DFT results

With RPBE, we obtain for a Si dangling bond (backed by two Ge and one O) near the interface of HfO2/SiO2 on Si0.75Ge0.25(001) strained to Si (0.4 Å into the Si0.75Ge0.25 from interface 4, the lower (001) face of Si0.75Ge0.25 against SiO2, total charge 0, reaction: Si-H + NH3 → Si-NH2 + H2) (remark: one path at one site in one model; the products have a lower arrangement; not checked against measurements) an energy of the final state with respect to the neutral passivated site alone and a free NH₃ molecule of 0.56 eV.